Computed values

## AlMnO6Sr3 (C2/c, No. 15)
PBE+U results
E_form: -2.9 eV atom⁻¹

## Hf3O8Sn (P4/mmm, No. 123)
DFT-PBE results
E_form: -2.9 eV atom⁻¹

## ordered Sn0.25Si0.75O2 (C2/m, No. 12), C2/m order
r2SCAN+D3(BJ) results
remark: doubtful: it includes the strain energy of another functional's geometry
E_form: -2.6 eV atom⁻¹

## AuCu2Sn (Fm-3m, No. 225)
LAK results
remark: doubtful: it includes the strain energy of another functional's geometry
E_form: 0.1 eV atom⁻¹

## AsKO2 (R-3m, No. 166)
DFT (r2SCAN) results
E_form: -1.0 eV atom⁻¹

## AlB2In3N6 (Cm, No. 8)
PBEsol+D3(BJ) results
remark: doubtful: it includes the strain energy of another functional's geometry
E_form: -0.2 eV atom⁻¹

## Bi2O6PbZr (R3, No. 146), R3 order with 80% unlike pairs
DFT (LDA) results
E_form: -2.1 eV atom⁻¹

## ReSSe (R3m, No. 160)
DFT (LDA) results
remark: doubtful: it includes the strain energy of another functional's geometry
E_form: -0.3 eV atom⁻¹

## gamma′-AlCo3
DFT (r2SCAN) results
remark: doubtful: it includes the strain energy of another functional's geometry
E_form: -0.2 eV atom⁻¹

## BaCaO2 (R-3m)
MACE-MPA-0 (machine-learned potential) results
E_form: -2.1 eV atom⁻¹

## Cd2SeTe (P-6m2)
DFT-PBE results
remark: doubtful
E_form: -0.3 eV atom⁻¹

## CuMnOS (Pm)
BLYP results
remark: doubtful: it includes the strain energy of another functional's geometry
E_form: -0.8 eV atom⁻¹

## NaRbS (P4/nmm, No. 129)
RPBE results
E_form: -1.2 eV atom⁻¹

## ordered Al0.5In1.5O3 (R3, No. 146)
DFT-PBEsol results
E_form: -2.0 eV atom⁻¹

## O3W (P4/nmm, No. 129)
DFT (r2SCAN) results
E_form: -2.3 eV atom⁻¹
experimental value: O3W (P21/c): formation enthalpy -200.84 kcal/mol (298 K)

## CoFeMnNi (Pmmm, No. 47)
PW91 results
remark: doubtful: it includes the strain energy of another functional's geometry
E_form: 0.1 eV atom⁻¹

## Ge3N4 (P31c, No. 159)
MACE-MPA-0 (machine-learned potential) results
E_form: -0.1 eV atom⁻¹
experimental value: Ge3N4 (phase not stated): formation enthalpy -68.2 kJ/mol, or -0.101 eV/atom (298 K)

## BP2Sc (Cm, No. 8)
r2SCAN+D3(BJ)+SOC results
remark: doubtful: it includes the strain energy of another functional's geometry
E_form: -0.7 eV atom⁻¹

## InGaP2 (P3m1)
DFT-PBE results
E_form: -0.3 eV atom⁻¹

## As2CCa3Ti (P-6m2, No. 187)
DFT (r2SCAN) results
E_form: -0.5 eV atom⁻¹

## Ti5NbN6 (P-3m1)
DFT-PBEsol results
E_form: -1.8 eV atom⁻¹

## ordered AlP0.6Sb0.4 (R3m, No. 160)
WC results
E_form: -0.3 eV atom⁻¹

## Zn3AsSb (Pm-3m)
vdW-DF-C09 results
E_form: 0.5 eV atom⁻¹

## zincblende Sn0.5Ge0.5
PW91 results
E_form: 0.0 eV atom⁻¹

## GaBAl4N6 (Cm)
DFT-PBEsol results
E_form: -1.2 eV atom⁻¹

## F8Ni2TlY (I422, No. 97)
PBE+U results
E_form: -2.9 eV atom⁻¹

## MgSc2FeSn3 (Pnma)
DFT-PBE results
E_form: -0.3 eV atom⁻¹

## C2GePbRe6 (P4/mmm, No. 123)
RPBE results
remark: doubtful: it includes the strain energy of another functional's geometry
E_form: 0.7 eV atom⁻¹

## Ag3Si2Y (P6/mmm, No. 191)
DFT-PBE results
E_form: -0.1 eV atom⁻¹

## InAlZnO4 (R3m)
MACE-MPA-0 (machine-learned potential) results
E_form: -2.2 eV atom⁻¹

## Mg4As2Se (P-6m2)
DFT (r2SCAN) results
E_form: -0.8 eV atom⁻¹

## Al2InN3 (P-3m1, No. 164)
DFT-PBEsol results
E_form: -0.7 eV atom⁻¹